compound, space group, case, theory, remark, result
tetragonal AgHgRbSe2, No. 119, -, r2SCAN, -, average volume per atom 28 Å^3/atom
monoclinic ordered Sn1.25Si0.75GeC, No. 8, -, r2SCAN, -, average volume per atom 19 Å^3/atom
trigonal B2F2O3Sn, No. 157, "2D sheet, N = 3 layers", rVV10, doubtful, workfunction 10.2 eV
monoclinic IrKTe2, No. 12, -, LAK, doubtful, electron effective mass 0.27 m_e
cubic AlIrMn2, No. 216, "(110) facet, 4.1 Å slab", PBEsol+SOC, doubtful: it includes the strain energy of another functional's geometry, surface energy σ 1.9 J/m^2
rhombohedral AlC2KO6, No. 148, "neutral V_Al defect, 40 atoms/cell", r²SCAN0, -, calculated width of the largest electronic gap close to E_F 5.971 eV; calculated HOMO-LUMO energy gap ΔE_HL 0.000 eV; net spin magnetic moment per cell 3 μ_B; maximum atom-resolved spin moment 0.261 μ_B
monoclinic Hf2S10VZr2, No. 12, "Ga_Zr defect, 1 of 4 replaced", MACE-MPA-0 (machine-learned potential), doubtful: it includes the strain energy of another functional's geometry, energy of substitution 3.8 eV
trigonal F6HgLiRb, No. 149, "(11-20) facet, 10.8 Å slab", PBEsol, doubtful: the reference from which the result counts may be unsound, surface energy σ 0.1 J/m^2
rhombohedral BaCu, No. 166, "Y_Ba defect, 1 of 14 replaced", r2SCAN, -, a-axis length 4.417 angstrom; cell length c 24.83 angstrom; mean dopant-site bond length (CN = 6) 2.935 angstrom; relative change in volume per atom -2.445 %
trigonal S8Sn3Ti, No. 156, -, HSE06+D3(BJ), -, calculated width of the largest electronic gap close to E_F 1.401 eV; calculated HOMO-LUMO energy gap ΔE_HL 1.401 eV
tetragonal SbY2, No. 139, "(100) facet, 8.7 Å slab", HISS+SOC, -, workfunction 3.2 eV
La2YNi, P4mm, "(110) surface, 4.9 Å film", SOGGA, doubtful, average DOS within approximately ±0.2 eV of the Fermi level 1.178 states/eV per atom